We ran ωB97M-V//r²SCAN+rVV10 with a CCSD(T) cluster correction on the etch step (*O)3Si(OH) + HCl(g) → (*O)3SiCl + H2O(g) (HCl replacing OH) on amorphous SiO2 surface bearing 4.1 OH per square nanometre (1.45 nm² cell, Si site starting with 1.59, 1.61, 1.64 and 1.65 Å bonds to O) (remark: r2SCAN+rVV10 missed its lab check on barriers; a lower path may exist; one patch of a glass that a learned potential made; one site of one small amorphous model; the surface is metastable, as it has a lower form) and found that its activation barrier (from the adsorbed state) is 1.38 eV, its transition-state energy (relative to the separated reactants) is 0.99 eV and its reverse barrier (from the adsorbed products) is 0.70 eV.

We ran r²SCAN + Boltzmann transport with a constant relaxation time on IrAl3 (#194) (r2SCAN-relaxed structure) (remark: this method missed its lab check on Hall coefficients for a constant mean free path; a component's sign depends on the scattering that is assumed) and found that its ordinary weak-field Hall coefficient at 295 K (negative if electron-like) (field along a) is 10.1 ×10⁻¹⁰ m³/C, its ordinary weak-field Hall coefficient at 295 K (negative if electron-like) (field along c) is 21.9 ×10⁻¹⁰ m³/C and its ordinary weak-field Hall coefficient at 295 K (negative if electron-like) (averaged over directions) is 14.1 ×10⁻¹⁰ m³/C.

When a free pair of neutral fluorine and neon atoms (lowest potential curve found, separated-atom asymptote set to zero) is calculated with scalar-relativistic MP2 (remark: not checked against measurements), the interaction energy (0.3 Å apart) is 962.0 eV, the interaction energy (0.35 Å apart) is 664.6 eV, the interaction energy (0.4 Å apart) is 468.1 eV, the interaction energy (0.45 Å apart) is 333.4 eV, the interaction energy (0.5 Å apart) is 240.2 eV and the interaction energy (0.6 Å apart) is 129.8 eV.

When the perovskite modification of NdScO3 (Pnma (No. 62), relaxed to zero stress) is calculated with r²SCAN+rVV10 (remark: not checked against measurements), the effective coordination number of Sc is 6, the largest displacement of Sc from its ideal site is 0.00 Å and the largest displacement of O from its ideal site is 0.64 Å.

When an In atom (bonded to 5 O at 2.08 to 2.22 Å) in a-In–Ga–Zn–O with cation ratio In:Ga:Zn = 5:1:6 (defect-free quenched configuration #1) is calculated with HSE06 on r²SCAN geometries (remark: such values missed their lab check, which had only other elements; a learned potential made the glass), the quadrupole coupling C_Q of ¹¹⁵In is 216 MHz.

When a stack of monoclinic HfO2(001) between TiN(111) electrodes (at interface 2) is calculated with LAK (remark: one small model of the interface; the same calculation in HSE06 failed its lab check), the electron barrier from the Fermi level to the oxide's CBM is 1.05 eV.

When a sodium substitutional on zinc (Na(Zn)) in wurtzite zinc(II) oxide (#186) (lowest-energy configuration for each charge state) is calculated with DD-r²SCAN (remark: not checked against measurements), the relaxation volume (charge -1, Fermi level at the valence band top) is 4.5 Å³, the relaxation volume (charge -1, Fermi level at the conduction band bottom) is 2.0 Å³, the slope of the formation energy with tensile biaxial strain in the (001) plane (charge -1, Fermi level at the valence band top) is -45 meV/% and the slope of the formation energy with tensile strain under uniaxial stress along [100] (charge -1, Fermi level at the valence band top) is -12 meV/%.

We ran ωB97X-D3(BJ) on the transition state of the gas-phase abstraction Ir(acac)(CO)2 + Cl → Ir(CH3C(O)CHC(CH2)O)(CO)2 + HCl (doublet path; acac: acetylacetonate) and found that its C-H distance (breaking bond) is 1.32 Å, its C-H Mayer bond order (breaking bond) is 0.49, its Cl-H distance (forming bond) is 1.51 Å and its Cl-H Mayer bond order (forming bond) is 0.54.

We ran one-shot HSE06 on r²SCAN+rVV10 orbitals and geometries on a polar o-phase (Pca21) HfO2 (110) film with 8 layers of metal ions and vacuum on both sides (polar axis ∥ c, double-sided HF adsorption at 1 per 36 Å² per face) (remark: not checked against measurements; sensitive to the arrangement of H; the k-mesh can miss a band edge) and found that its ionisation energy (mean of both faces) is 8.19 eV, its electron affinity (mean of both faces) is 2.20 eV and its calculated band gap (counting any surface states) is 5.99 eV.

When Ag substituting for Al at the Σ5 (310)[001] symmetric tilt grain boundary in CsCl-type RuAl (substituting for Al 0.9 Å from the boundary plane, one solute atom per 0.84 nm²) is calculated with r2SCAN (remark: not checked against measurements), the segregation energy from a substitutional site in bulk RuAl (negative if bound) is -0.68 eV.

We ran transition-state theory on HSE06-D3(BJ)//r²SCAN+rVV10 on the reaction O-H* + Mo(PhEt)2 → O-Mo(PhEt)(PhEt·H)* (Mo(PhEt)2 = bis(ethylbenzene)molybdenum) on a-Ta2O5 slab with 4.7 surface OH per nm² (lateral cell area 1.27 nm², under 10 Pa of gas) (remark: r2SCAN+rVV10 missed its lab check on sticking probabilities; a lower path may exist; crowded by its periodic images; one patch of a glass that a learned potential made; the path runs on past a lower product; the slab has a lower form) and found that its log10 of the reverse rate constant in s⁻¹ (250 °C) is 7.4.

We ran B3LYP-D4/C-PCM on the fifth intermediate in the aqueous cleavage of the Si-N bond of Si(NH2)3-N(CH3)SiH3 (a cluster model of SiCN) by water (helped by H3PO4) (3 further explicit waters, etchant at 1 mol/L, associative path; at this point: adduct) and found that its Si-N distance (bond to the leaving group) is 1.799 Å.

When TiO2 (brookite, 7 Sn in place of Ti per 8 f.u. cell) (single SQS, zero stress, space group P1) is calculated with r²SCAN+rVV10 (remark: not checked against measurements; the brookite cell's phonons weren't tested), the shortest lattice constant is 5.434 Å, the middle lattice constant is 5.688 Å, the longest lattice constant is 9.573 Å, the volume per formula unit is 36.98 Å³ and the largest displacement from an ideal site is 0.14 Å.

We ran LAK on r²SCAN geometries on an In atom (with a share of the trapped electrons; neighbours O at 2.10, 2.14, 2.27, 2.28 and 2.35 Å; nearest metal Ga at 3.02 Å; 2.06 Å from the defect) at an O vacancy (charge 0; the missing O was bonded to 2 In and 1 Ga; nearest metals In at 1.7 Å, In at 2.1 Å, Ga at 2.4 Å, Ga at 3.1 Å and Ga at 3.4 Å) in InGaZnO4 (amorphous, quench rate = 270 K/ps) (remark: such values missed their lab check, which had only other elements; a learned potential made the glass; the structure isn't a minimum in HSE06; the sign means little, as η is near 1) and found that its quadrupole coupling C_Q of ¹¹⁵In is -219 MHz and its field-gradient asymmetry η is 0.92.

When hydroxylated anatase TiO2(001) (4.7 terminal OH nm⁻²) after exchange of 1.6 OH nm⁻² for F (simulation cell with a 1.28 nm² cross-section parallel to the surface) is calculated with r²SCAN+rVV10 (remark: a rebuilt layer, which a real surface needn't reach), the shift of the vacuum level from the unmodified surface (against the potential deep in the slab) is 0.38 eV.

We ran PBE0-D3(BJ)//ωB97X-D3(BJ) on the gas-phase ion-pair dissociation e⁻ + TaCl3(NH2) → TaCl2(NH2)⁺ + Cl⁻ + e⁻ (remark: not checked against measurements) and found that its thermochemical threshold energy at 0 K is 7.85 eV.

When wurtzite AlN doped with 16.7% Sb on the cation sites (stress-free, Al40Sb8N48 SQS supercell, one configuration) is calculated with r2SCAN, the longitudinal sound speed along c at open circuit is 8.92 km/s.

When the ligand-exchange reaction [Cu(H2O)4]⁺ + C2H8N2 → [Cu(C2H8N2)(H2O)]⁺ + 3 H2O in aqueous solution (ligand, in any protonation state: ethylenediamine) is calculated with ωB97M-V/SMD//B3LYP-D4 with 12 explicit outer waters (remark: this method missed its lab check; the method's mean absolute error on like measurements is 1.8 log units; a structure keeps a stray imaginary mode), the log10 of the binding constant at 25 °C is 7.7 and the standard Gibbs energy of reaction at 25 °C is -43.9 kJ/mol.

When the [1-11]-oriented step edge on the (110) face of tungsten (#229) (obtained from the unreconstructed stepped (3 2 -1) surface with single-layer steps and 6.4 Å terraces) is calculated with LDA on rescaled PBEsol geometries (remark: such dipoles came out smaller than the few measured ones), the step dipole moment per period (positive if it lowers the work function) is 0.174 D.

We ran r²SCAN+rVV10//rev-vdW-DF2 on the surface reaction Al(CH3)2* + TiF4* → Al(CH3)2F* + TiF3* on the Al-terminated γ-TiAl(110) surface (remark: the same calculation in rev-vdW-DF2 missed its lab check; the slab's lower magnetic state isn't used) and found that its activation barrier from the separately adsorbed reactants is 0.46 eV.

When the etch step (*N)2SiF2 + H2O(g) → (*N)SiF2(OH) + *NH (H2O breaking the Si-N back bond; once the site has reacted with 1 HF) on amorphous Si3N4 with 4.3 F and 4.3 NH per nm² (at a site where one Si atom starts bonded to F at 1.58, F at 1.58, N at 1.73, N at 1.74 Å, 1.16 nm² cell) is calculated with r²SCAN+rVV10 (remark: its edge-sharing tetrahedra may be unusually reactive; one patch of a glass that a learned potential made; one site of one small amorphous model; the surface is metastable, as it has a lower form), the length of the new Si-O bond in the product is 1.62 Å and the length of the new N-H bond in the product is 1.01 Å.

When Au3Rb2 (#71) (r2SCAN-relaxed structure, a < b < c) is calculated with LAK + Boltzmann transport with a constant mean free path (remark: not checked against measurements), the transverse orbital magnetoresistance Δρ/ρ (averaged over three axes, with field times mean free path at 100 T nm) is 1.0 %, the transverse orbital magnetoresistance Δρ/ρ (averaged over three axes, with field times mean free path at 1000 T nm) is 23 %, the longitudinal orbital magnetoresistance Δρ/ρ (averaged over three axes, with field times mean free path at 100 T nm) is 0.47 % and the longitudinal orbital magnetoresistance Δρ/ρ (averaged over three axes, with field times mean free path at 1000 T nm) is 8.5 %.

We ran ωB97X-D3(BJ) on gaseous TaCl4(OCH2CF3)⁻ (doublet, anion of: tetrachloro(2,2,2-trifluoroethoxo)tantalum) and found that its shortest Ta-Cl distance (center to ligand) is 2.346 Å, its longest Ta-Cl distance (center to ligand) is 2.434 Å, its Ta-O distance is 1.900 Å, its smallest Cl-Ta-Cl angle is 90 degrees, its largest Cl-Ta-Cl angle is 178 degrees and its smallest Cl-Ta-O angle is 87 degrees.

When interstitial Mn in monoclinic ZrO2 (P21/c) is calculated with DD-RSH-CAM (remark: a lower state may be missing; a charge may not be stable; this method missed its lab check), the lowest stable charge is -3 e.